According to DFT-r2SCAN, BaZn2Si (space group R3m) has a bulk modulus of 47 GPa.